1. Mg7SSe6 (Imm2, #44): PBEsol E_form -1.2 eV/atom